Calculated properties

compound, symmetry, theory, calculated bandgap energy [eV]
CaYNi2Si4, "Amm2, No. 38", DFT-r2SCAN, 0.00
Sr3In2O6, I4/mmm, DFT-HSE06, 2.23
CsYZn2Cl8, R-3, DFT-HSE06, 5.25
ZnTa4S8, "F-43m, No. 216", DFT-HSE06, 0.62
Li2CdPb, "Fm-3m, No. 225", DFT-HSE06, 0.00
MgZr2F10, "C2/c, No. 15", DFT-r2SCAN, 6.68
ScNi6P4, "P-6m2, No. 187", DFT-r2SCAN, 0.00
RbF2, "I4/mmm, No. 139", DFT-HSE06, 4.40